First-principles data

crystal, case, functional, remark, s-projected atomic spin population (PAW sphere) [electrons], atomic p spin population (PAW sphere) [electrons], d component of the site-projected spin magnetisation (PAW sphere) [electrons]
amorphous InGaZnO4 (cooled at 3 K/ps), "Zn atom (neighbours O at 1.92, 1.96, 1.99 and 2.20 Å; H at 1.68 Å; nearest metal Ga at 2.99 Å; 1.68 Å from the defect) at interstitial H (charge 0; as H on metal; nearest metals Zn at 1.7 Å, Ga at 2.1 Å, Ga at 2.6 Å, In at 2.9 Å and In at 3.3 Å)", r2SCAN meta-GGA, a learned potential made the glass; the structure isn't a minimum in HSE06; this form is never the stable one in HSE06, -0.014, -0.004, 0.108